Calculated properties

We ran ωB97M-V/SMD//B3LYP-D4 on the second intermediate in the aqueous cleavage of the Si-C bond of SiF3-CH2SiH3 (a cluster model of SiC or SiCO) by NH2O⁻ (3 further explicit waters, etchant at 1 mol/L, associative path; at this point: adduct) and found that its Si-C WBO (bond to leaving group) is 0.70, its IAO net charge q(Si) of the central atom is 1.84 e and its q_IAO(leaving C) is -1.10 e.
When the intermediate in the aqueous cleavage of the Si-C bond of Si(OH)F2-CH2SiH3 (a cluster model of SiC or SiCO) by OH⁻ with N(CH3)4⁺ (3 further explicit waters, etchant at 1 mol/L, its parts already together, associative path; at this point: adduct) is calculated with ωB97M-V/SMD//B3LYP-D4, the Si-C WBO (bond to leaving group) is 0.74, the IAO net charge q(Si) of the central atom is 1.85 e and the q_IAO(leaving C) is -1.12 e.
We ran ωB97M-V/SMD//B3LYP-D4 on the intermediate in the aqueous cleavage of the Si-C bond of Si(OH)F2-CH3 (a cluster model of a low-k organosilicate) by HF with H3O⁺ (3 further explicit waters, etchant at 1 mol/L, its parts already together, associative path; at this point: adduct) and found that its Si-C WBO (bond to leaving group) is 0.79, its IAO net charge q(Si) of the central atom is 1.92 e and its q_IAO(leaving C) is -0.94 e.
When the first transition state in the aqueous cleavage of the Si-C bond of SiF3-CH2SiH3 (a cluster model of SiC or SiCO) by two HF (3 further explicit waters, etchant at 1 mol/L, its parts already together, associative path; at this point: Si-F forms and H transfer) is calculated with ωB97M-V/SMD//B3LYP-D4, the Si-C WBO (bond to leaving group) is 0.82, the IAO net charge q(Si) of the central atom is 1.98 e, the q_IAO(leaving C) is -1.14 e and the WBI(Si–F, forming) is 0.16.
We ran ωB97M-V/SMD//B3LYP-D4 on the second transition state in the aqueous cleavage of the Si-C bond of Si(OH)2-CH2 in the ring Si(OH)2CH2(SiH2CH2)2 (a cluster model of SiC or SiCO) by HF2⁻ (3 further explicit waters, etchant at 1 mol/L, associative path; at this point: Si-C breaks and 3 H transfers) and found that its Si-C WBO (bond to leaving group) is 0.14, its IAO net charge q(Si) of the central atom is 1.84 e and its q_IAO(leaving C) is -1.23 e.
When the first transition state in the aqueous cleavage of the Si-C bond of Si(OH)3-CH2Si(OH)3 (a cluster model of SiC or SiCO) by acid hydrolysis with H3O⁺ (3 further explicit waters, etchant at 1 mol/L, dissociative path; at this point: H transfer) is calculated with ωB97M-V/SMD//B3LYP-D4, the Si-C WBO (bond to leaving group) is 0.55, the IAO net charge q(Si) of the central atom is 1.92 e and the q_IAO(leaving C) is -1.19 e.
When the second transition state in the aqueous cleavage of the Si-C bond of Si(OH)3-CF3 (a cluster model of a low-k film, as made or after a plasma) by F⁻ (3 further explicit waters, etchant at 1 mol/L, associative path; at this point: Si-C breaks and H transfer) is calculated with ωB97M-V/SMD//B3LYP-D4, the Si-C WBO (bond to leaving group) is 0.13, the IAO net charge q(Si) of the central atom is 1.95 e and the q_IAO(leaving C) is 0.35 e.
When the second transition state in the aqueous cleavage of the Si-C bond of SiF3-C2H5 (a cluster model of a low-k film, as made or after a plasma) by HF (3 further explicit waters, etchant at 1 mol/L, associative path; at this point: Si-O forms, Si-C breaks and 2 H transfers) is calculated with ωB97M-V/SMD//B3LYP-D4, the Si-C WBO (bond to leaving group) is 0.45, the IAO net charge q(Si) of the central atom is 2.03 e and the q_IAO(leaving C) is -0.68 e.
We ran ωB97M-V/SMD//B3LYP-D4 on the intermediate in the aqueous cleavage of the Si-C bond of Si(OH)2F-CH2SiH3 (a cluster model of SiC or SiCO) by F⁻ with NH4⁺ (3 further explicit waters, etchant at 1 mol/L, its parts already together, associative path; at this point: adduct) and found that its Si-C WBO (bond to leaving group) is 0.74, its IAO net charge q(Si) of the central atom is 1.86 e and its q_IAO(leaving C) is -1.12 e.
We ran ωB97M-V/SMD//B3LYP-D4 on the second transition state in the aqueous oxidation of the Si-C bond of Si(OSiH3)(OH)2-CH3 (a cluster model of a low-k organosilicate) by HO2⁻ (3 further explicit waters, etchant at 1 mol/L, multistep oxidation; at this point: C-O forms, Si-C breaks, O-O breaks and H transfer) (remark: probably too high, as this functional overestimates saddles with a long O-O bond) and found that its Si-C WBO (bond to leaving group) is 0.45, its IAO net charge q(Si) of the central atom is 1.82 e and its q_IAO(leaving C) is -0.77 e.